{"formula": "YAuO2", "sg": "R-3m", "xc": "DFT-r2SCAN", "remark": "without LO-TO splitting", "top optical phonon [cm⁻¹]": 658}